Calculated properties

| compound | space group | theory | density of states within about 0.2 eV of the Fermi level [states/eV per atom] |
|---|---|---|---|
| Ta2MoS2Se4 | P3m1, trigonal | LDA | 0.553 |